Computed values

The Liᵢ–Pt_Si complex in Si (silicon) (q = -1, point group Cs) was studied in PBEsol at r²SCAN's lattice (remark: the ground state's spin is unsure), where its bond length Li-Pt (at the defect, 64-site cell, one k-point) equals 2.448 Å.